Relaxed structures from a DFT study of these cases:
- B on Si's site with added H near the interface of pseudomorphic Si0.75Ge0.25 on Si(001)
- B on Si's site near the interface of pseudomorphic Si0.75Ge0.25 on Si(001)

They can include metastable forms and reference structures, such as a clean host or a free molecule. Learned potentials proposed many of the starting structures, and made any amorphous part.

A periodic cell (BGe30HSi209, charge -1, net moment 1 μB), relaxed in r2SCAN:
241
Lattice="12.174 0 0 0 12.174 0 0 0 32.9198" pbc="T T T"
Si 7.914 0.601 0.69
Si 11.563 1.856 0.695
Si 3.038 3.035 0.713
Si 6.68 4.289 0.692
Ge 10.344 5.477 0.717
Si 1.83 6.687 0.711
Si 5.471 7.928 0.708
Ge 9.122 9.137 0.716
Ge 0.629 10.311 0.693
Si 4.269 11.567 0.717
Ge 0.013 0.028 2.093
Si 3.66 1.218 2.085
Ge 7.31 2.446 2.088
Si 10.969 3.635 2.111
Si 2.407 4.853 2.068
Si 6.106 6.11 2.061
Si 9.75 7.311 2.124
Si 1.231 8.482 2.113
Si 4.858 9.741 2.092
Si 8.473 10.98 2.093
Ge 4.25 5.499 3.447
Si 7.911 6.712 3.446
Si 1.864 0.612 3.475
Si 5.47 1.8 3.47
Si 9.162 3.032 3.485
Si 0.603 4.277 3.469
Si 11.58 7.896 3.483
Si 3.041 9.137 3.473
Si 6.671 10.355 3.47
Ge 10.307 11.57 3.504
Si 7.294 8.517 4.803
Si 10.973 9.711 4.839
Si 2.466 10.975 4.835
Si 6.09 0.006 4.851
Si 9.721 1.246 4.903
Ge 1.212 2.436 4.88
Ge 4.87 3.628 4.888
Ge 8.532 4.88 4.865
Si 0.003 6.08 4.868
Si 3.613 7.321 4.852
Si 7.889 0.643 6.238
Si 1.823 6.684 6.237
Ge 5.48 7.885 6.221
Ge 9.134 9.083 6.215
Ge 0.62 10.367 6.234
Si 4.263 11.615 6.213
Si 11.536 1.827 6.281
Si 3.033 3.049 6.298
Si 6.707 4.254 6.277
Si 10.38 5.468 6.267
Si 3.661 1.224 7.637
Si 7.306 2.442 7.639
Si 2.429 4.879 7.639
Si 6.08 6.052 7.644
Si 9.719 7.253 7.637
Si 1.208 8.5 7.597
Ge 4.881 9.787 7.617
Ge 8.538 10.977 7.63
Si 0 0.028 7.654
Si 10.96 3.651 7.651
Si 1.835 0.627 9.004
Si 5.482 1.848 9.004
Si 9.131 3.036 9.016
Si 0.614 4.266 9.017
Si 4.26 5.441 9.01
Si 7.9 6.656 8.999
Ge 11.554 7.919 9.019
Ge 3.005 9.144 9.017
Si 6.71 10.357 9.021
Si 10.377 11.576 9.038
Ge 6.123 0.022 10.408
Si 9.733 1.213 10.385
Si 1.251 2.449 10.373
Si 4.863 3.636 10.405
Si 8.496 4.853 10.376
Si 0.025 6.078 10.4
Ge 3.658 7.269 10.425
Ge 7.306 8.51 10.406
Si 10.954 9.765 10.43
Si 2.377 10.985 10.393
Si 7.966 0.619 11.819
Ge 11.591 1.792 11.761
Si 3.04 3.032 11.784
Si 6.694 4.254 11.762
Ge 10.327 5.528 11.768
Si 1.807 6.676 11.807
Si 5.483 7.885 11.826
Si 9.137 9.165 11.8
Si 0.607 10.344 11.793
Ge 4.22 11.574 11.786
Si 7.32 2.451 13.141
Si 1.241 8.522 13.146
Si 3.591 1.215 13.189
Ge 10.957 3.661 13.185
Si 2.451 4.858 13.15
Si 6.108 6.062 13.16
Si 9.718 7.366 13.182
Ge 4.848 9.717 13.231
Si 8.553 10.964 13.198
Si 0.008 12.138 13.19
Ge 5.471 1.818 14.536
Si 9.094 3.069 14.547
Si 0.653 4.256 14.526
Si 4.278 5.464 14.512
Si 7.912 6.71 14.537
Si 1.818 0.52 14.579
Ge 11.561 8.017 14.569
Si 2.973 9.139 14.615
Si 6.728 10.357 14.563
Si 10.389 11.52 14.579
Ge 9.714 1.213 15.913
Ge 1.216 2.41 15.918
Si 4.87 3.676 15.92
Si 8.518 4.89 15.91
Ge 0.008 6.083 15.911
Si 3.671 7.283 15.883
Si 7.347 8.536 15.917
Si 6.042 12.134 15.937
Si 11.146 9.85 16.087
Si 2.215 10.876 16.066
Si 7.862 0.579 17.299
Si 11.569 1.763 17.324
Si 3.063 3.066 17.293
Si 6.697 4.274 17.274
Si 10.336 5.456 17.295
Si 1.852 6.734 17.285
Si 5.49 7.931 17.261
Si 9.199 9.15 17.262
B 0.585 10.39 17.268
Si 4.172 11.536 17.258
H 2.535 8.514 17.479
Si 1.203 8.799 18.461
Si 0.058 11.98 18.491
Si 3.652 1.213 18.635
Si 7.297 2.436 18.634
Si 10.961 3.622 18.643
Si 6.091 6.104 18.63
Si 9.751 7.311 18.634
Si 4.852 9.749 18.638
Si 8.526 10.938 18.648
Si 2.435 4.896 18.655
Si 1.791 0.579 19.94
Si 11.607 7.947 19.936
Si 10.396 11.555 19.944
Si 5.474 1.829 19.996
Si 9.128 3.037 19.997
Si 0.605 4.268 19.998
Si 4.267 5.497 20.002
Si 7.92 6.706 19.991
Si 3.004 9.173 19.983
Si 6.69 10.346 19.991
Si 9.761 1.197 21.327
Si 1.21 2.414 21.322
Si 8.522 4.873 21.348
Si 0.009 6.12 21.324
Si 3.627 7.333 21.337
Si 10.959 9.74 21.334
Si 6.093 0.002 21.353
Si 4.869 3.66 21.354
Si 7.302 8.526 21.356
Si 2.438 10.984 21.362
Si 7.93 0.604 22.699
Si 11.567 1.829 22.703
Si 3.033 3.037 22.695
Si 6.697 4.265 22.713
Si 10.357 5.497 22.692
Si 1.822 6.703 22.709
Si 5.465 7.923 22.702
Si 9.136 9.136 22.708
Si 0.605 10.356 22.706
Si 4.265 11.579 22.719
Si 12.171 0.005 24.072
Si 3.654 1.228 24.076
Si 7.314 2.432 24.064
Si 10.96 3.664 24.058
Si 2.428 4.868 24.061
Si 6.08 6.095 24.067
Si 9.74 7.31 24.069
Si 1.215 8.531 24.07
Si 4.869 9.746 24.073
Si 8.525 10.958 24.075
Si 1.825 0.615 25.434
Si 5.485 1.831 25.431
Si 9.136 3.05 25.427
Si 0.607 4.266 25.431
Si 4.256 5.477 25.427
Si 7.911 6.7 25.429
Si 11.564 7.919 25.435
Si 3.042 9.137 25.433
Si 6.696 10.351 25.435
Si 10.348 11.572 25.439
Si 6.085 0.004 26.797
Si 9.74 1.226 26.799
Si 1.217 2.441 26.797
Si 4.872 3.655 26.793
Si 8.519 4.872 26.793
Si 12.172 6.091 26.797
Si 3.649 7.306 26.79
Si 7.307 8.524 26.795
Si 10.956 9.744 26.799
Si 2.435 10.963 26.796
Si 7.91 0.614 28.159
Si 11.567 1.834 28.163
Si 3.047 3.048 28.157
Si 6.693 4.263 28.16
Si 10.344 5.478 28.158
Si 1.827 6.701 28.158
Si 5.478 7.912 28.151
Si 9.13 9.136 28.162
Si 0.611 10.353 28.159
Si 4.259 11.571 28.162
Si 0.004 0.005 29.522
Si 3.652 1.224 29.527
Si 7.298 2.436 29.526
Si 10.955 3.658 29.531
Si 2.438 4.876 29.52
Si 6.08 6.088 29.521
Si 9.734 7.304 29.519
Si 1.221 8.527 29.523
Si 4.872 9.737 29.514
Si 8.521 10.964 29.524
Si 1.827 0.613 30.89
Si 5.474 1.83 30.898
Si 9.124 3.042 30.889
Si 0.616 4.268 30.887
Si 4.257 5.483 30.894
Si 7.903 6.699 30.88
Si 11.564 7.91 30.875
Si 3.054 9.128 30.885
Si 6.691 10.352 30.883
Si 10.351 11.576 30.883
Si 8.495 4.869 32.238
Si 0.019 6.1 32.245
Si 7.276 8.518 32.241
Si 10.953 9.738 32.221
Si 2.473 10.963 32.24
Si 6.086 -0.001 32.257
Si 9.742 1.221 32.259
Si 1.219 2.441 32.254
Si 4.857 3.657 32.263
Si 3.65 7.307 32.266

A periodic cell (BGe30HSi209), relaxed in r2SCAN:
241
Lattice="12.174 0 0 0 12.174 0 0 0 32.9198" pbc="T T T"
Si 7.918 0.606 0.689
Si 11.567 1.861 0.694
Si 3.041 3.04 0.712
Si 6.684 4.293 0.691
Ge 10.348 5.481 0.716
Si 1.834 6.691 0.71
Si 5.475 7.933 0.707
Ge 9.126 9.141 0.715
Ge 0.633 10.316 0.692
Si 4.274 11.572 0.715
Ge 0.018 0.032 2.09
Si 3.664 1.222 2.083
Ge 7.314 2.45 2.086
Si 10.973 3.639 2.109
Si 2.411 4.857 2.066
Si 6.11 6.114 2.058
Si 9.755 7.315 2.122
Si 1.235 8.487 2.11
Si 4.862 9.745 2.09
Si 8.478 10.984 2.09
Ge 4.254 5.501 3.444
Si 7.915 6.714 3.442
Si 1.869 0.615 3.471
Si 5.475 1.803 3.466
Si 9.167 3.034 3.481
Si 0.608 4.279 3.466
Si 11.585 7.899 3.479
Si 3.046 9.14 3.47
Si 6.676 10.357 3.466
Ge 10.312 11.572 3.5
Si 6.095 0.008 4.846
Si 3.618 7.323 4.848
Si 7.299 8.519 4.797
Si 10.978 9.713 4.833
Si 2.472 10.977 4.83
Si 9.726 1.248 4.898
Ge 1.218 2.438 4.875
Ge 4.875 3.631 4.883
Ge 8.537 4.882 4.86
Si 0.008 6.082 4.863
Si 7.895 0.644 6.232
Si 1.828 6.684 6.231
Ge 5.485 7.885 6.215
Ge 9.14 9.082 6.208
Ge 0.626 10.368 6.227
Si 4.269 11.615 6.208
Si 11.543 1.827 6.274
Si 3.039 3.05 6.293
Si 6.713 4.255 6.272
Si 10.385 5.469 6.261
Si 0.006 0.027 7.647
Si 3.667 1.223 7.63
Si 7.312 2.443 7.633
Si 10.967 3.652 7.644
Si 2.435 4.879 7.633
Si 6.085 6.053 7.638
Si 9.724 7.254 7.63
Si 1.214 8.5 7.59
Ge 4.889 9.787 7.61
Ge 8.543 10.975 7.62
Si 1.842 0.625 8.995
Si 5.489 1.847 8.995
Si 9.139 3.035 9.007
Si 0.62 4.266 9.01
Si 4.266 5.44 9.003
Si 7.905 6.657 8.991
Ge 11.56 7.917 9.009
Ge 3.011 9.143 9.007
Si 6.718 10.355 9.014
Si 10.382 11.571 9.026
Ge 6.132 0.021 10.4
Si 9.738 1.207 10.37
Si 1.259 2.447 10.363
Si 4.871 3.634 10.396
Si 8.505 4.854 10.365
Si 0.032 6.078 10.391
Ge 3.666 7.269 10.416
Ge 7.313 8.51 10.401
Si 10.96 9.762 10.42
Si 2.384 10.983 10.384
Ge 11.597 1.78 11.741
Si 6.705 4.248 11.748
Si 7.975 0.616 11.809
Si 3.048 3.027 11.775
Ge 10.334 5.528 11.759
Si 1.815 6.674 11.796
Si 5.488 7.885 11.818
Si 9.146 9.163 11.793
Si 0.613 10.341 11.781
Ge 4.227 11.573 11.774
Si 7.329 2.449 13.129
Si 2.456 4.856 13.138
Si 6.127 6.059 13.142
Si 1.248 8.521 13.136
Si 3.598 1.21 13.181
Ge 10.951 3.642 13.157
Si 9.728 7.365 13.179
Ge 4.856 9.721 13.224
Si 8.562 10.961 13.19
Si 0.012 12.132 13.178
Ge 5.481 1.817 14.521
Si 9.099 3.068 14.539
Si 0.648 4.223 14.49
Si 4.298 5.453 14.49
Si 7.921 6.71 14.533
Si 1.82 0.512 14.566
Ge 11.575 8.026 14.565
Si 2.973 9.149 14.605
Si 6.735 10.36 14.554
Si 10.396 11.521 14.572
Si 3.737 7.298 15.837
Ge 9.715 1.212 15.905
Ge 1.22 2.398 15.905
Si 4.885 3.671 15.912
Si 8.525 4.89 15.904
Ge 12.156 6.046 15.861
Si 7.356 8.542 15.906
Si 6.055 12.139 15.925
Si 11.146 9.854 16.087
Si 2.23 10.884 16.066
Si 1.969 6.43 17.083
Si 4.192 11.535 17.247
Si 7.867 0.585 17.296
Si 11.565 1.779 17.311
Si 3.086 3.01 17.275
Si 6.707 4.272 17.27
Si 10.339 5.454 17.3
Si 5.514 7.929 17.267
Si 9.198 9.161 17.26
B 0.589 10.421 17.267
H 1.58 7.684 17.949
Si 0.052 12.019 18.507
Si 3.667 1.189 18.641
Si 7.302 2.438 18.634
Si 10.959 3.623 18.647
Si 6.102 6.099 18.629
Si 9.745 7.321 18.626
Si 4.865 9.754 18.623
Si 8.522 10.946 18.647
Si 2.473 4.803 18.672
Si 1.053 9.039 18.672
Si 1.795 0.6 19.948
Si 5.48 1.835 19.999
Si 9.126 3.045 20.002
Si 0.599 4.272 19.998
Si 4.281 5.501 20.002
Si 7.922 6.711 19.995
Si 11.555 7.979 19.981
Si 3.022 9.205 19.988
Si 6.689 10.353 19.996
Si 10.385 11.572 19.952
Si 9.759 1.212 21.336
Si 1.212 2.43 21.334
Si 0.02 6.133 21.327
Si 3.616 7.337 21.328
Si 6.094 0.011 21.359
Si 4.874 3.665 21.36
Si 8.524 4.882 21.352
Si 7.298 8.532 21.358
Si 10.932 9.775 21.372
Si 2.441 11.012 21.376
Si 7.93 0.613 22.707
Si 11.567 1.838 22.71
Si 3.037 3.049 22.703
Si 6.701 4.274 22.718
Si 10.359 5.508 22.693
Si 1.824 6.714 22.718
Si 5.457 7.931 22.698
Si 9.116 9.146 22.73
Si 0.607 10.368 22.717
Si 4.272 11.593 22.732
Si 0 0.018 24.082
Si 3.655 1.241 24.085
Si 7.315 2.442 24.07
Si 10.964 3.675 24.061
Si 2.432 4.877 24.068
Si 6.076 6.104 24.067
Si 9.74 7.316 24.075
Si 1.215 8.541 24.079
Si 4.868 9.753 24.077
Si 8.519 10.973 24.089
Si 1.827 0.626 25.442
Si 5.487 1.841 25.438
Si 9.138 3.061 25.429
Si 0.609 4.276 25.436
Si 4.258 5.487 25.432
Si 7.908 6.708 25.43
Si 11.564 7.927 25.44
Si 3.043 9.146 25.439
Si 6.692 10.359 25.444
Si 10.35 11.581 25.445
Si 6.084 0.013 26.803
Si 9.743 1.237 26.802
Si 1.219 2.453 26.803
Si 4.874 3.665 26.798
Si 8.518 4.88 26.795
Si 0 6.1 26.802
Si 3.651 7.315 26.795
Si 7.308 8.532 26.799
Si 10.958 9.753 26.805
Si 2.437 10.972 26.802
Si 7.912 0.622 28.161
Si 11.569 1.843 28.167
Si 3.049 3.057 28.162
Si 6.696 4.27 28.163
Si 10.345 5.487 28.159
Si 1.829 6.709 28.161
Si 5.48 7.919 28.155
Si 9.132 9.143 28.165
Si 0.613 10.36 28.163
Si 4.26 11.579 28.167
Si 0.007 0.013 29.524
Si 3.654 1.233 29.53
Si 7.301 2.443 29.528
Si 10.957 3.666 29.532
Si 2.44 4.884 29.523
Si 6.082 6.095 29.523
Si 9.736 7.311 29.521
Si 1.224 8.535 29.525
Si 4.875 9.745 29.517
Si 8.524 10.972 29.526
Si 1.83 0.619 30.892
Si 5.477 1.837 30.899
Si 9.127 3.049 30.89
Si 0.618 4.274 30.888
Si 4.26 5.489 30.895
Si 7.906 6.705 30.881
Si 11.567 7.917 30.875
Si 3.057 9.134 30.886
Si 6.695 10.359 30.884
Si 10.354 11.582 30.883
Si 8.499 4.875 32.238
Si 0.023 6.106 32.245
Si 7.28 8.524 32.241
Si 10.957 9.744 32.221
Si 2.476 10.969 32.24
Si 6.09 0.005 32.257
Si 9.745 1.227 32.259
Si 1.222 2.447 32.254
Si 4.86 3.662 32.263
Si 3.654 7.313 32.266

A periodic cell (BGe30HSi209, charge -2), relaxed in r2SCAN:
241
Lattice="12.174 0 0 0 12.174 0 0 0 32.9198" pbc="T T T"
Si 7.912 0.598 0.69
Si 11.561 1.853 0.696
Si 3.036 3.032 0.714
Si 6.678 4.286 0.692
Ge 10.342 5.474 0.717
Si 1.828 6.684 0.711
Si 5.468 7.925 0.709
Ge 9.12 9.134 0.716
Ge 0.627 10.309 0.693
Si 4.267 11.565 0.717
Ge 0.011 0.025 2.094
Si 3.657 1.215 2.086
Ge 7.308 2.442 2.089
Si 10.966 3.632 2.112
Si 2.405 4.85 2.068
Si 6.103 6.107 2.061
Si 9.748 7.308 2.125
Si 1.228 8.479 2.114
Si 4.855 9.738 2.093
Si 8.471 10.977 2.094
Ge 4.247 5.496 3.449
Si 7.908 6.709 3.447
Si 1.862 0.609 3.477
Si 5.467 1.797 3.471
Si 9.16 3.029 3.486
Si 0.601 4.274 3.47
Si 11.578 7.894 3.485
Si 3.038 9.135 3.475
Si 6.669 10.352 3.471
Ge 10.304 11.567 3.506
Si 7.292 8.515 4.804
Si 10.97 9.708 4.842
Si 2.463 10.973 4.837
Si 6.086 0.003 4.853
Si 9.717 1.243 4.905
Ge 1.209 2.433 4.882
Ge 4.867 3.626 4.89
Ge 8.529 4.878 4.867
Si 0.001 6.077 4.87
Si 3.61 7.319 4.855
Si 7.886 0.641 6.241
Si 1.82 6.682 6.24
Ge 5.477 7.884 6.224
Ge 9.131 9.08 6.218
Ge 0.617 10.365 6.238
Si 4.26 11.612 6.217
Si 11.532 1.824 6.284
Si 3.029 3.047 6.301
Si 6.704 4.253 6.279
Si 10.378 5.466 6.269
Si 3.656 1.222 7.64
Si 7.302 2.441 7.642
Si 2.426 4.877 7.643
Si 6.077 6.051 7.647
Si 9.717 7.25 7.64
Si 1.205 8.497 7.603
Ge 4.877 9.785 7.622
Ge 8.533 10.974 7.633
Si 12.171 0.026 7.659
Si 10.956 3.649 7.655
Si 1.831 0.625 9.009
Si 5.478 1.849 9.005
Si 9.126 3.034 9.02
Si 0.61 4.263 9.021
Si 4.257 5.441 9.013
Si 7.897 6.654 9.002
Ge 11.551 7.916 9.025
Ge 3.001 9.141 9.024
Si 6.707 10.355 9.027
Si 10.372 11.573 9.041
Ge 6.117 0.023 10.41
Si 9.729 1.211 10.387
Si 1.248 2.448 10.38
Si 4.859 3.637 10.408
Si 8.493 4.852 10.382
Si 0.022 6.073 10.406
Ge 3.654 7.266 10.434
Ge 7.304 8.507 10.412
Si 10.95 9.764 10.436
Si 2.373 10.984 10.401
Si 7.959 0.619 11.82
Ge 11.587 1.785 11.766
Si 3.038 3.036 11.79
Si 6.689 4.255 11.768
Ge 10.323 5.525 11.775
Si 1.801 6.672 11.815
Si 5.48 7.884 11.833
Si 9.134 9.161 11.808
Si 0.602 10.342 11.8
Ge 4.216 11.577 11.793
Si 7.314 2.451 13.146
Si 3.578 1.217 13.194
Ge 10.954 3.653 13.188
Si 2.447 4.858 13.164
Si 6.099 6.06 13.171
Si 9.72 7.364 13.194
Si 1.236 8.52 13.151
Ge 4.841 9.717 13.235
Si 8.544 10.965 13.2
Si 0.013 12.137 13.199
Ge 5.464 1.82 14.538
Si 0.643 4.248 14.533
Si 4.268 5.48 14.534
Si 7.908 6.71 14.543
Si 1.827 0.494 14.595
Si 9.089 3.068 14.553
Ge 11.564 8.005 14.586
Si 2.969 9.131 14.616
Si 6.722 10.355 14.57
Si 10.382 11.518 14.575
Ge 9.716 1.211 15.916
Ge 1.216 2.397 15.914
Si 4.861 3.677 15.925
Si 8.513 4.89 15.918
Ge 0.016 6.064 15.926
Si 3.652 7.293 15.908
Si 7.343 8.533 15.927
Si 6.041 12.139 15.942
Si 11.131 9.854 16.087
Si 2.229 10.83 16.103
Si 7.865 0.577 17.302
Si 11.569 1.767 17.33
Si 3.056 3.059 17.3
Si 6.69 4.274 17.279
Si 10.329 5.464 17.301
Si 1.843 6.726 17.296
Si 5.482 7.934 17.265
Si 9.197 9.141 17.27
B 0.547 10.414 17.25
Si 4.18 11.538 17.268
H 2.763 9.169 17.381
Si 1.392 8.821 18.301
Si 0.052 11.978 18.489
Si 3.656 1.212 18.636
Si 7.296 2.434 18.636
Si 10.959 3.627 18.643
Si 2.42 4.889 18.646
Si 6.087 6.106 18.634
Si 4.861 9.75 18.643
Si 9.781 7.322 18.657
Si 8.536 10.938 18.652
Si 1.792 0.57 19.937
Si 11.701 7.985 19.868
Si 5.474 1.827 20
Si 9.129 3.035 19.999
Si 0.6 4.27 20.005
Si 4.255 5.492 19.996
Si 7.928 6.707 19.981
Si 3.024 9.158 19.985
Si 6.7 10.343 19.99
Si 10.403 11.546 19.952
Si 9.76 1.191 21.326
Si 1.206 2.408 21.317
Si 8.522 4.875 21.346
Si 12.168 6.146 21.298
Si 3.627 7.325 21.343
Si 10.966 9.707 21.313
Si 4.867 3.659 21.352
Si 7.308 8.522 21.356
Si 2.438 10.968 21.357
Si 6.095 12.17 21.353
Si 7.929 0.601 22.7
Si 11.566 1.823 22.703
Si 3.029 3.033 22.691
Si 6.697 4.263 22.71
Si 10.365 5.495 22.684
Si 1.81 6.694 22.7
Si 5.468 7.914 22.7
Si 9.145 9.134 22.7
Si 0.597 10.348 22.695
Si 4.261 11.574 22.713
Si 3.654 1.223 24.071
Si 7.314 2.43 24.063
Si 10.958 3.661 24.054
Si 2.423 4.864 24.056
Si 6.083 6.091 24.068
Si 9.741 7.305 24.063
Si 1.214 8.525 24.062
Si 4.869 9.741 24.068
Si 8.525 10.951 24.071
Si 12.17 12.169 24.066
Si 1.823 0.61 25.428
Si 5.484 1.829 25.428
Si 9.136 3.047 25.426
Si 0.605 4.26 25.429
Si 4.253 5.473 25.421
Si 7.915 6.696 25.427
Si 11.564 7.914 25.43
Si 3.04 9.132 25.426
Si 6.695 10.348 25.431
Si 10.347 11.567 25.436
Si 6.083 0 26.794
Si 9.738 1.221 26.797
Si 1.215 2.436 26.794
Si 4.871 3.653 26.79
Si 8.52 4.868 26.793
Si 12.172 6.087 26.794
Si 3.648 7.302 26.785
Si 7.306 8.521 26.792
Si 10.956 9.739 26.796
Si 2.434 10.958 26.792
Si 5.477 7.908 28.148
Si 7.908 0.61 28.157
Si 11.565 1.829 28.162
Si 3.045 3.045 28.155
Si 6.692 4.26 28.158
Si 10.345 5.475 28.157
Si 1.826 6.697 28.155
Si 9.129 9.132 28.16
Si 0.61 10.349 28.156
Si 4.257 11.567 28.159
Si 0.003 0 29.521
Si 3.65 1.221 29.525
Si 7.296 2.432 29.524
Si 10.955 3.653 29.53
Si 2.436 4.872 29.518
Si 6.078 6.085 29.519
Si 9.733 7.3 29.518
Si 1.22 8.524 29.52
Si 4.871 9.734 29.512
Si 8.519 10.96 29.523
Si 1.826 0.609 30.889
Si 5.472 1.827 30.896
Si 9.123 3.039 30.888
Si 0.615 4.264 30.886
Si 4.255 5.48 30.893
Si 7.902 6.696 30.88
Si 11.563 7.908 30.874
Si 3.053 9.125 30.883
Si 6.689 10.348 30.882
Si 10.35 11.572 30.882
Si 8.494 4.866 32.237
Si 0.018 6.096 32.245
Si 7.274 8.515 32.241
Si 10.952 9.735 32.22
Si 2.471 10.96 32.239
Si 9.74 1.218 32.259
Si 1.218 2.437 32.254
Si 4.855 3.653 32.263
Si 3.648 7.304 32.265
Si 6.084 12.17 32.257
